When Pb$_{4}$ZrTi$_{3}$O$_{12}$ (PZT 25/75) [I4mm] is calculated with GW (G₀W₀@r²SCAN), the QP renormalization factor Z$_{CBM}$ is 0.74.